Calculated properties

AlN, C dopant on a N site neighboring a C dopant on a N site, charge -1, spin 1/2, about Cs symmetry, nucleus: Al with 1 C at 1.91 Å and 3 N at 1.91 to 1.93 Å, 1.91 Å from the atom with the most spin by PBEsol on HSE06 geometries => e²qQ/h of ²⁷Al -7.65 MHz, net spin within the atom's Voronoi cell 0.004 electrons
sapphire (Al2O3), Mo in an interstitial position, charge +2, spin 1, about S6 symmetry, nucleus: Al with 6 O at 1.81 to 2.03 Å, 2.88 Å from the atom with the most spin, mean of 6 alike by HSE06 => e²qQ/h of ²⁷Al -2.47 MHz, η 0.83, net spin within the atom's Voronoi cell 0.004 electrons, integrated s spin density inside the atomic PAW sphere 0.001 electrons, d contribution to the site's PAW-sphere spin magnetisation 0.001 electrons